DFT results

We ran DFT (r2SCAN) on LiNb3O8 [Cm] (at a pressure of 2 GPa) and found that its largest Li–ligand distance in the first coordination shell is 2.135 Å and its volumetric strain is -1.594 %.

We ran DFT (r2SCAN) on ordered LiGaSe1.5Te0.5 [C2] ((010) plane strained biaxially by -2%) and found that its largest Li–ligand distance in the first coordination shell is 2.727 Å and its out-of-plane strain ε⊥ for the (010) orientation is 2.068 %.